Computed values

At the DFT-r2SCAN level, Mo3S3Br [R-3] shows an unscreened intraband plasma energy of 1.54 eV, a lowest of the three principal unscreened plasma energies of 1.44 eV, a ħω of the lowest plasmon of 22.59 eV, a solar-weighted absorptance of an optically thick sample of 62 %, a luminous transmittance of a 10 nm thick film of 34 % and a width of the hyperbolic frequency range of 0.00 eV.

According to DFT-r2SCAN, SrCaLa2Ir [P4/mmm] has an unscreened intraband plasma energy of 2.62 eV, a lowest of the three principal unscreened plasma energies of 2.28 eV, a ħω of the lowest plasmon of 9.98 eV, a solar-weighted absorptance of an optically thick sample of 45 %, a luminous transmittance of a 10 nm thick film of 31 % and a width of the hyperbolic frequency range of 0.00 eV.